When GeS2 (space group P21/c) is calculated with r2SCAN, the electron effective mass is 1.18 m_0.
When La2STeH2 (space group P-3m1) (+2% uniaxial strain along [1-100]) is calculated with HSE06, the electron effective mass is 0.31 m_0.
When triclinic ordered Cd₀.₃₇₅Hg₀.₆₂₅O (space group P1) (pressure: 6 GPa) is calculated with r²SCAN+D3(BJ), the electron effective mass is 2.01 m_0.
We ran PBEsol on monoclinic ordered Cd₀.₅Zn₀.₅Te (space group Pm) and found that its electron effective mass is 0.07 m_0.
When monoclinic InAl₂P₂Sb (space group Cm) is calculated with r2SCAN (remark: doubtful), the electron effective mass is 0.35 m_0.
We ran WC on SrCu2S2 (space group I4/mmm) and found that its electron effective mass is 0.27 m_0.
When Al2GaPAs2 (space group Imm2) (+2.25% shear strain between [100] and [001]) is calculated with rev-vdW-DF2 (remark: doubtful), the electron effective mass is 0.21 m_0.
We ran PBEsol on orthorhombic ordered ScTa₀.₅Nb₀.₅O₄ (space group Pnc2) (biaxially strained by +2.4% in the (001) plane) (remark: doubtful: the result may have an error that comes from the set-up or the analysis) and found that its electron effective mass is 1.12 m_0.
We ran TASK on monoclinic C₈H₄As₂ (space group P2₁/c) (pressure: 4 GPa) and found that its electron effective mass is 0.66 m_0.
When wurtzite zinc(II) selenide (space group P6₃mc) is calculated with HSE06, the electron effective mass is 0.13 m_0. When ZnSe (phase not stated) is measured, the electron mass is 0.16 m_e (4.2 K, photoluminescence).
When trigonal LaScCu₂O₄ (space group P3̄m1) is calculated with GAM (remark: doubtful), the electron effective mass is 3.80 m_0.
When orthorhombic KAgO₂ (space group Pmmm) (biaxially strained by -3% in the (001) plane) is calculated with AM05, the electron effective mass is 0.70 m_0.
We ran PBEsol on monoclinic yttrium zirconate (space group C2/m) and found that its electron effective mass is 0.50 m_0.
We ran SCAN on tetragonal ordered LiIn₀.₅Ga₀.₅S₂ (space group I4̄2m) and found that its electron effective mass is 0.25 m_0.
When trigonal ZrSn₂PtS₈ (space group P3m1) (+1% [11̄00] uniaxial strain) is calculated with rev-vdW-DF2 (remark: doubtful), the electron effective mass is 0.61 m_0.
When tetragonal Rb₂GeBr₂I₂ (space group I4/mmm) is calculated with HSEsol, the electron effective mass is 0.19 m_0.